Formula; Symmetry; Method; Result
ScPd3Ga2; P-3m1; r2SCAN; "shortest Pd–Ga bond length 2.49 Å; shortest Sc–Pd bond length 2.73 Å"
KAg₂AmTe₄; I4mm; r²SCAN+rVV10; "shortest Ag–Te bond length 2.82 Å; Te–Te nearest-neighbor distance 3.15 Å; shortest Am–Te bond length 3.30 Å; shortest K–Te bond length 3.47 Å"
ThNiSi3; Cmmm; r2SCAN; "shortest Ni–Si bond length 2.31 Å; shortest Th–Si bond length 3.06 Å"
Ni₂AgSi₄; R3̄m; r2SCAN; "shortest Ni–Si bond length 2.29 Å; shortest Ni–Ag bond length 2.57 Å"